| Compound | Symmetry | System | Functional | Remark | Highest phonon wavenumber at q = 0 (without LO–TO splitting) [cm-1] |
|---|---|---|---|---|---|
| tetragonal Bi$_{2}$Pb$_{3}$Ca$_{2}$O$_{2}$ | P$\bar{4}$m2, no. 115 | - | MACE-MPA-0 (machine-learned potential) | without LO-TO splitting | 287 |
| tetragonal PdHf | P4/nmm, no. 129 | - | SOGGA | without LO-TO splitting | 162 |
| monoclinic RhNaRb$_{2}$I$_{4}$Br$_{2}$ | C2/m, no. 12 | under an applied pressure of 4 GPa | DFT (PBEsol) | without LO-TO splitting | 296 |
| rhombohedral Si$_{5}$CGe$_{4}$ | R3m, no. 160 | uniaxially strained by -2% along [0001] | SevenNet-l3i5 (machine-learned potential) | without LO-TO splitting | 694 |
| tetragonal InCuY$_{2}$ | P4/mmm, no. 123 | - | DFT (PBEsol) | without LO-TO splitting | 157 |
| WC-type ZrTe | - | +2.4% biaxial strain in (10$\bar{1}$0), no Poisson relaxation | DFT (r2SCAN) | without LO-TO splitting | 188 |
| tetragonal ScSr$_{2}$O$_{3}$H | I4mm, no. 107 | constrained to the Sr$_{2}$AlO$_{3}$H lattice | DFT (r2SCAN) | without LO-TO splitting | 1123 |
| triclinic Ga$_{2}$MgSeSTe$_{2}$ | P1, no. 1 | - | MACE-MPA-0 (machine-learned potential) | without LO-TO splitting | 296 |
| rhombohedral Sn$_{2}$Ge$_{5}$C | R3m, no. 160 | - | GFN1-xTB (tight binding) | without LO-TO splitting | 595 |
| cubic Au$_{3}$SbSe$_{4}$ | P$\bar{4}$3m, no. 215 | - | DFT-LDA | without LO-TO splitting | 178 |
| rhombohedral SnSrF$_{6}$ | R$\bar{3}$m, no. 166 | - | PET-MAD-S 1.6+D3(BJ) (machine-learned potential) | without LO-TO splitting | 604 |
| monoclinic HgCu$_{2}$GeS$_{2}$Te$_{2}$ | C2, no. 5 | biaxial ε$_{∥}$ = +2%, (010) plane | vdW-DF2 | without LO-TO splitting | 252 |
| In5AlN6 | R3 | - | GFN1-xTB (tight binding) | without LO-TO splitting | 467 |
| cubic GaCoRuTi | F$\bar{4}$3m, no. 216 | - | BEEF-vdW | without LO-TO splitting | 249 |
| tetragonal NaFr$_{2}$H$_{3}$ | I4/mmm, no. 139 | - | DFT (r2SCAN) | without LO-TO splitting | 830 |
| monoclinic Pb$_{5}$SrTe$_{6}$ | C2/m, no. 12 | - | PET-OMat-S (machine-learned potential) | without LO-TO splitting | 115 |
| orthorhombic ZrHfP$_{2}$S$_{2}$ | Imm2, no. 44 | constrained to the HfZrAs$_{2}$S$_{2}$ lattice | PET-MAD-S 1.6 (machine-learned potential) | without LO-TO splitting | 315 |
| tetragonal Al$_{2}$AgNaS$_{4}$ | I$\bar{4}$, no. 82 | +2% biaxial strain in (001), no Poisson relaxation | DFT (PBEsol) | without LO-TO splitting | 420 |
| trigonal ZnAuLaSb$_{2}$ | P3m1, no. 156 | - | PET-MAD-S 1.6 (machine-learned potential) | without LO-TO splitting | 162 |
| orthorhombic TeSe$_{3}$O$_{8}$ | Ama2, no. 40 | -3% [010] uniaxial strain, lateral dimensions fixed | r2SCAN+D3(BJ) | without LO-TO splitting | 910 |
| cubic ZnIrLaY | F$\bar{4}$3m, no. 216 | - | MACE-MPA-0 (machine-learned potential) | without LO-TO splitting | 124 |
| tetragonal Al$_{2}$CuCo$_{3}$ | P4mm, no. 99 | biaxial ε$_{∥}$ = -3%, (001) plane | MACE-MPA-0 (machine-learned potential) | without LO-TO splitting | 285 |
| tetragonal SnHgCs$_{2}$Se$_{4}$ | I$\bar{4}$, no. 82 | - | DFT (r2SCAN) | without LO-TO splitting | 228 |
| orthorhombic BiInCdMg | Pmmm, no. 47 | uniaxially strained by -1.6% along [001] | DFT (PBEsol) | without LO-TO splitting | 174 |
| YHf2Rh3 | P4/mmm | - | PET-OMat-S (machine-learned potential) | without LO-TO splitting | 171 |
| hexagonal Zr$_{2}$Nb$_{3}$Sc | P$\bar{6}$2m, no. 189 | - | DFT (PBEsol) | without LO-TO splitting | 242 |
| tetragonal TlTa$_{3}$ | P4/mmm, no. 123 | - | DFT (PBEsol) | without LO-TO splitting | 183 |
| monoclinic TlRb$_{5}$C$_{2}$O$_{6}$F$_{2}$ | Pm, no. 6 | - | DFT (PBEsol) | without LO-TO splitting | 1421 |
| tetragonal Zn$_{4}$SSe$_{2}$Te | P$\bar{4}$m2, no. 115 | - | PBEsol+U+SOC | without LO-TO splitting | 288 |
| orthorhombic AlGaCa$_{2}$ | Cmcm, no. 63 | - | DFT (PBEsol) | without LO-TO splitting | 319 |
| tetragonal NiAuP | P4/nmm, no. 129 | - | PET-OMat-S (machine-learned potential) | without LO-TO splitting | 329 |
| tetragonal Pb$_{2}$Si$_{3}$C$_{4}$Ge | I$\bar{4}$m2, no. 119 | constrained to the Sn$_{2}$Si$_{3}$C$_{4}$Ge lattice | hybrid DFT (HSE06) | without LO-TO splitting | 734 |